Calculated properties

cubic BaCl2
functional: PBE+D3(BJ)
lowest optical-branch frequency at the BZ center (negative for an imaginary mode): 126.3 cm-1
relative permittivity εr (electronic contribution, averaged over directions): 2.946
static refractive index n(0) averaged over directions: 1.716
birefringence (ne − no): 0.000
experiment: BaCl2 (monoclinic): refractive index = 1.736 (at 589 nm)

Al2PAs in No. 160
functional: SevenNet-l3i5 (machine-learned potential)
C44: 31.18 GPa
Poisson's ratio (Voigt–Reuss–Hill average): 0.296
theoretical Vickers hardness (Hv, empirical model): 5.459 GPa
longitudinal sound speed in the polycrystalline material: 6.434 km/s
polycrystalline transverse sound velocity: 3.465 km/s
Debye temperature from elastic wave velocities: 410.8 K

Ta3NbO10 in No. 6
functional: r2SCAN
orientationally averaged effective hole mass (harmonic average): 4.870 mₑ

zinc-blende MgS
functional: PBEsol
polycrystalline transverse sound velocity: 2.971 km/s
Debye temperature from elastic wave velocities: 352.5 K